Within CCSD(T)//ωB97X-D3(BJ), gaseous ZnMeF (name: fluoro(methyl)zinc) (remark: not checked against measurements) is found to have a first adiabatic ionization energy of 10.66 eV. Within CCSD(T)//ωB97X-D3(BJ), gaseous GeBr4 (name: germanium tetrabromide) (remark: not checked against measurements) is found to have a first adiabatic ionization energy of 10.36 eV, a VEA of 1.19 eV, an electron affinity E(optimized neutral) − E(optimized anion) of 2.15 eV and a negative-ion vertical detachment energy of 3.28 eV. Within ωB97M-V//ωB97X-D3(BJ), gaseous Cp (name: cyclopentadienyl radical) is found to have a first adiabatic ionization energy of 8.32 eV and an electron affinity E(optimized neutral) − E(optimized anion) of 1.78 eV. gaseous SI2 (name: sulfur diiodide) was studied in r2SCAN-D4//ωB97X-D3(BJ), where its first adiabatic ionization energy equals 8.42 eV. Within ωB97M-V//ωB97X-D3(BJ), gaseous CF3CF2CFI (remark: not checked against measurements) is found to have a first adiabatic ionization energy of 8.52 eV. Within CCSD(T)//ωB97X-D3(BJ), gaseous NiOF (name: fluorooxonickel) (remark: not checked against measurements; a ground state's spin is unsure) is found to have a first adiabatic ionization energy of 11.94 eV. gaseous CCl2I2 (name: dichlorodiiodomethane) was studied in ωB97M-V//ωB97X-D3(BJ) (remark: not checked against measurements), where its ionization energy (adiabatic, cation rearranged) equals 9.23 eV, its VEA equals 0.92 eV, its electron affinity E(optimized neutral) − E(optimized anion) equals 1.80 eV and its negative-ion vertical detachment energy equals 2.81 eV. Within ωB97M-V//ωB97X-D3(BJ), gaseous CF3C(O)CHCO (remark: not checked against measurements) is found to have a first adiabatic ionization energy of 10.22 eV. Within r2SCAN-D4//ωB97X-D3(BJ), gaseous SiH2FCl (name: chlorofluorosilane) is found to have a first adiabatic ionization energy of 11.27 eV. gaseous SnMe2(SiCl3) (name: dimethyl(trichlorosilyl)tin) was studied in ωB97M-V//ωB97X-D3(BJ) (remark: not checked against measurements), where its first adiabatic ionization energy equals 6.78 eV. gaseous n-C3F7 (name: heptafluoropropyl radical) was studied in B2GP-PLYP-D3(BJ)//ωB97X-D3(BJ), where its first adiabatic ionization energy equals 9.19 eV and its electron affinity E(optimized neutral) − E(optimized anion) equals 1.90 eV. gaseous TiFCl2 (name: dichlorofluorotitanium) was studied in PBE0-D3(BJ)//ωB97X-D3(BJ) (remark: not checked against measurements), where its first adiabatic ionization energy equals 9.12 eV, its VEA equals 1.42 eV, its electron affinity E(optimized neutral) − E(optimized anion) equals 1.75 eV and its negative-ion vertical detachment energy equals 2.22 eV. gaseous PtO(OH) (name: hydroxooxoplatinum) was studied in r2SCAN-D4//ωB97X-D3(BJ) (remark: not checked against measurements; the double hybrid and the other functionals disagree), where its first adiabatic ionization energy equals 9.72 eV. gaseous SbH2(OiPr) (name: dihydrido(isopropoxo)antimony) was studied in CCSD(T)//ωB97X-D3(BJ) (remark: not checked against measurements; the ion is at best metastable), where its first adiabatic ionization energy equals 8.79 eV. Within r2SCAN-D4//ωB97X-D3(BJ), gaseous [ZnCl2]2 (name: zinc dichloride dimer) (remark: not checked against measurements) is found to have a first adiabatic ionization energy of 10.50 eV, a VEA of 0.72 eV, an EA_ad (rearranged anion structure) of 2.00 eV and an anion vertical detachment energy (after anion rearrangement) of 3.70 eV. gaseous FeCl(CO)4 (name: tetracarbonylchloroiron) was studied in B2GP-PLYP-D3(BJ)//ωB97X-D3(BJ) (remark: not checked against measurements; a ground state's spin is unsure), where its first adiabatic ionization energy equals 8.94 eV.